Calculated properties

| Compound | Case | Functional | Remark | Result |
|---|---|---|---|---|
| H–Si bond scission of SiH* to H* + Si* over Ir(100) | - | harmonic transition-state theory on r2SCAN+rVV10//rev-vdW-DF2 | the same calculation in rev-vdW-DF2 missed its lab check on barriers | log10(k$_f$/s⁻¹) at 200 °C 4.3; log10(k$_f$/s⁻¹) at 300 °C 5.9; log10(k$_f$/s⁻¹) at 400 °C 7.0; log10 of the site-normalized backward rate constant in s⁻¹ at unit coverages, 300 °C 4.3 |
| bond-breaking step CH$_3$CH$_2$OH* → CH$_3$CH$_2$O* + hydrogen adatom on molybdenum (110) with a preadsorbed C$_6$H$_6$ density of 1.7 nm⁻² | lateral cell area: 1.75 nm² | harmonic transition-state theory on r2SCAN+rVV10//rev-vdW-DF2 | the same calculation in rev-vdW-DF2 missed its lab check on clean surfaces' barriers | log10(k$_f$/s⁻¹) at 200 °C 13.0; log10(k$_f$/s⁻¹) at 300 °C 13.1; log10(k$_f$/s⁻¹) at 400 °C 13.1; log10 of the site-normalized backward rate constant in s⁻¹ at unit coverages, 300 °C -3.4 |
| the reaction CH3CH2OH* → CH3CH2O* + H* on Ru(0001) precovered with 4.9 C2H5 per nm² | 1.02 nm² cell | harmonic transition-state theory on RPBE//rev-vdW-DF2 | the layer has a lower arrangement that the search missed; the layer rearranges into a lower form than its reference; the search may have missed a lower arrangement of the layer; the reactant is unbound in this method, so this means little | log10(k$_f$/s⁻¹) at 200 °C 8.3; log10(k$_f$/s⁻¹) at 300 °C 9.1; log10(k$_f$/s⁻¹) at 400 °C 9.6 |
| H-transfer step from adsorbed CHCHCCCHCHCC to the Rh(100) surface, CHCHCCCHCHCC* → CCHCCCHCHCC* + H* | - | harmonic transition-state theory on rev-vdW-DF2 | this method missed its lab check on barriers | log10(k$_f$/s⁻¹) at 200 °C 6.9; log10(k$_f$/s⁻¹) at 300 °C 8.1; log10(k$_f$/s⁻¹) at 400 °C 8.9; log10 of the site-normalized backward rate constant in s⁻¹ at unit coverages, 300 °C 7.4 |